DFT results

According to r²SCAN+D4, monoclinic AsTeSe₄ in No. 12 has a volume per atom of 25 Å^3/atom.
At the HSEsol level, In3Al8Sb12As in P1 shows a calculated band gap with SOC of 0.72 eV, a mass density of 4.80 g/cm³ and an energy relative to competing phases of 84 meV/atom.
According to r²SCAN+rVV10, orthorhombic Zn₃Y₂ in No. 63 (remark: the magnetic order is undecided) has a magnetic moment of 0.1 μ_B/atom.
According to r2SCAN, monoclinic CoSi₃₁B₁₆P₁₆ in No. 5 has a shear modulus of 97 GPa and a Young's modulus of elasticity of 231 GPa.
According to r2SCAN, rutile TaO₂ has an equilibrium crystal shape (ECS) elongation of 1, a flatness of the minimum-surface-energy crystal shape of 1.13, a weighted surface energy of the Wulff shape of 1.302 J/m², a 5 nm particle formation energy of -2.689 eV/atom and a sphericity Ψ of the equilibrium particle shape of 0.97.
According to r2SCAN, the tetragonal CrNb₄Si₃(3 2 1) surface in No. 140 (remark: on (321), with the saddle 0.82 eV below the gas) has an energy barrier for dissociating gaseous H₂O on the surface (r²SCAN) of 0.00 eV.
According to r²SCAN+rVV10, hexagonal Tl₃BO₃ in No. 176 has a magnetic moment of 0.0 μ_B/atom.
At the r²SCAN+rVV10 level, the monoclinic Sc₅GeTe₅(0 1 0) surface in No. 12 shows a work function of 4.0 eV.
According to r²SCAN+rVV10, orthorhombic CdSmCsTe₃ in No. 63 has a bulk modulus K of 21 GPa.
At the r2SCAN level, Sr3Al2O6 in I4/mmm shows an energy of the self-trapped hole level above the valence band maximum of 1.00 eV and an E_ST (hole) of 0.24 eV.
At the r2SCAN level, the monoclinic Ga₁₅InGe₈S₈(0 1 1) surface in No. 5 shows a surface energy of 0.7 J/m².
According to r2SCAN, monoclinic Pb₂TeO₅ in No. 15 has an energy of the self-trapped electron level below the conduction band edge of 1.58 eV, an electron self-trapping energy of 0.43 eV and a self-trapping energy of a metal- or metalloid-centered electron polaron of 0.43 eV.